Calculated properties

With DFT (PBEsol), we obtain for In2AlGaSb2As2 (space group Pc) (2:2 superlattice) a V/N of 28.6 Å³ per atom.
Calculations on HgZnSSe (space group R3m) with PBE+D4 (remark: doubtful: it includes the strain energy of another functional's geometry) yield a formation energy of -0.45 eV/atom.
Calculations on Ti2TaVMo2 (space group Imm2) (1:1 superlattice) with PET-OMAD-S (machine-learned potential) yield a G_H of 51.30 GPa, an E_VRH of 139.9 GPa, a highest Gamma-point phonon wavenumber of the calculated cell of 417.9 cm⁻¹, a Poisson's ratio from the Hill-averaged bulk and shear moduli of 0.363, a polycrystalline longitudinal sound velocity of 5.152 km s⁻¹ and a polycrystalline shear wave velocity of 2.386 km s⁻¹.
Calculations on PtRuNi2Ge4 (space group Pm) with revPBE (remark: doubtful: it includes the strain energy of another functional's geometry) yield a formation energy of -0.31 eV/atom.